{"formula": "monoclinic hafnium dioxide", "sg": "P21/c", "case": "nitrogen–hydrogen complex (N_i–H_i), spin magnetic moments of 0 and 1 μB in charge states +2 and +1, respectively, metastable in charge state +1", "xc": "HISS", "remark": "one charge is never the lowest (negative U); from an extrapolated curve; such values missed their lab check", "energy released on relaxing charge state +1 from the equilibrium geometry of charge state +2 to its own [eV]": 1.03, "Huang–Rhys factor in charge state +1, starting from the geometry of charge state +2": 27}